{"compound": "Y2NiRuO6", "space_group": "P21/c", "method": "r²SCAN+U", "elastic stiffness C11 [GPa]": 262, "elastic stiffness C12 [GPa]": 166, "elastic stiffness C13 [GPa]": 114, "elastic stiffness C22 [GPa]": 322, "elastic stiffness C23 [GPa]": 154, "elastic stiffness C33 [GPa]": 281}
{"compound": "Sr2N2S", "space_group": "C2/c", "method": "r2SCAN", "effective mass of electrons along the crystallographic b axis [m₀]": 1.0, "electron effective mass at 3° from the normal to the bc plane [m₀]": 1.2, "effective electron mass at 3° to the c direction [m₀]": 2.3}
{"compound": "Sc2RuSi2", "space_group": "C2/m", "method": "HSE06", "calculated electronic band gap [eV]": 0.00}
{"compound": "tetragonal Sr2Pt4Ge3As", "space_group": "No. 115", "method": "r2SCAN", "width of the hyperbolic region [eV]": 0.00, "mean interband ε″ (800–2500 nm)": 35}
{"compound": "tetragonal PbMnCl4", "space_group": "No. 141", "method": "r²SCAN+U+rVV10", "magnitude of the Mn spin magnetic moment with spin-orbit coupling [Bohr magnetons]": 4.31}
{"compound": "Y4SiSbTe2", "space_group": "P2/m", "method": "r²SCAN+rVV10", "absorption cross section per particle volume (C_abs/V) for a small sphere immersed in water, 400 to 700 nm [μm²/μm³]": 14, "absorption cross section per particle volume (C_abs/V) for a small sphere immersed in water, 700 to 1350 nm [μm²/μm³]": 4.6}
{"compound": "tetragonal TmAgTe2", "method": "r²SCAN+rVV10", "VB1–VB2 splitting [eV]": 0.17}
{"compound": "tetragonal SrTiNbIr2", "space_group": "No. 119", "method": "r2SCAN", "reflectance (λ = 450 nm) [%]": 43, "reflectance (λ = 550 nm) [%]": 43, "reflectance (λ = 633 nm) [%]": 45, "reflectance (λ = 650 nm) [%]": 45}
{"compound": "triclinic TlSi3BO8", "space_group": "No. 2", "method": "r2SCAN", "minimum B–O interatomic distance [Å]": 1.46, "minimum Si–O interatomic distance [Å]": 1.59, "minimum Tl–O interatomic distance [Å]": 2.86}
{"compound": "tetragonal Lu2Pd2Pb", "space_group": "No. 127", "method": "r2SCAN", "mean Bader basin volume V_Bader of Lu [Å3]": 15.0, "mean Bader basin volume V_Bader of Pd [Å3]": 23.6, "mean Bader basin volume V_Bader of Pb [Å3]": 29.2}
{"compound": "tetragonal Fe2AgAl3", "space_group": "No. 123", "method": "r2SCAN", "calculated electronic band gap [eV]": 0.00}
{"compound": "hexagonal BaZrGe3O9", "space_group": "No. 188", "method": "r2SCAN", "average net Bader charge per Ba atom [e]": 1.72, "average net Bader charge per Zr atom [e]": 2.76, "average net Bader charge per Ge atom [e]": 2.50, "average net Bader charge per O atom [e]": -1.33}
{"compound": "CsHgBr3", "space_group": "C2/c", "method": "r²SCAN+rVV10", "effective mass of electrons [m₀]": 0.49}
{"compound": "KIn3Cr2O8(OH)6", "space_group": "R-3m", "method": "r²SCAN + SOC", "valence-band spin-splitting energy [meV]": 0.00, "valence-band spin-splitting constant [eV Å]": 0.00, "magnitude of the conduction-band spin splitting [meV]": 0.00, "conduction band spin splitting parameter α_c [eV Å]": 0.00}
{"compound": "cubic lanthanum zirconium oxide", "space_group": "No. 227", "method": "r²SCAN + SOC", "SO split-off energy [eV]": 0.076, "valence-band spin-splitting energy [meV]": 0.00, "valence-band spin-splitting constant [eV Å]": 0.00, "magnitude of the conduction-band spin splitting [meV]": 0.00, "conduction band spin splitting parameter α_c [eV Å]": 0.00}
{"compound": "tetragonal Ca2Pt4Ga3Al", "space_group": "No. 115", "method": "r2SCAN", "shear modulus G [GPa]": 36.1, "Young's modulus (Y) [GPa]": 98.3, "transverse contraction ratio": 0.36, "calculated density [g/cm^3]": 9.85, "modulus of hydrostatic compression [GPa]": 119, "A^U": 0.55}
{"compound": "La5NiZn2", "space_group": "Pbam", "method": "r2SCAN", "average net Bader charge per La atom [e]": 0.95, "average net Bader charge per Ni atom [e]": -1.76, "average net Bader charge per Zn atom [e]": -1.49}
{"compound": "Ti4VAl3", "space_group": "Pmma", "method": "r2SCAN", "minimum Ti–Al interatomic distance [Å]": 2.80, "Ti–Ti nearest-neighbor distance [Å]": 2.81, "minimum Ti–V interatomic distance [Å]": 2.82, "Al–Al nearest-neighbor distance [Å]": 2.83}
{"compound": "monoclinic K3ScNp2Te6", "space_group": "No. 12", "method": "r²SCAN+rVV10", "number of electrons in occupied 3p states per K atom": 6.0, "occupied K 3p band centre relative to the VBM [eV]": -14.27, "number of electrons in occupied 3d states per Sc atom": 1.6, "occupied Sc 3d band centre relative to the VBM [eV]": -2.25, "number of electrons in occupied 6d states per Np atom": 2.0, "number of electrons in occupied 5f states per Np atom": 4.2}
{"compound": "monoclinic Na3CuF7", "space_group": "No. 8", "method": "r2SCAN", "electron effective mass along [101] [m₀]": 4.3}
{"compound": "rhombohedral BaMgAg4Zn2", "space_group": "No. 166", "method": "r2SCAN", "CIELAB lightness L*": 90, "CIELAB a*": -1, "b* coordinate in CIELAB colour space": 14, "C*": 14}
{"compound": "monoclinic FrRbCu2Po2", "space_group": "No. 8", "method": "r²SCAN+rVV10", "ΔE_hull [meV per atom]": 86, "calculated density [g/cm^3]": 6.61, "formation enthalpy with spin-orbit coupling [eV/atom]": -0.448, "Fermi-level DOS including spin-orbit effects [per eV per atom]": 0.002}
{"compound": "M'-holmium orthotantalate", "method": "r2SCAN", "mean Bader basin volume V_Bader of Ho [Å3]": 12.4, "mean Bader basin volume V_Bader of Ta [Å3]": 9.4, "mean Bader basin volume V_Bader of O [Å3]": 12.7}
{"compound": "Hg2SiO4", "space_group": "Fddd", "method": "r²SCAN+rVV10", "average net Bader charge per Hg atom [e]": 1.12, "average net Bader charge per Si atom [e]": 3.30, "average net Bader charge per O atom [e]": -1.39}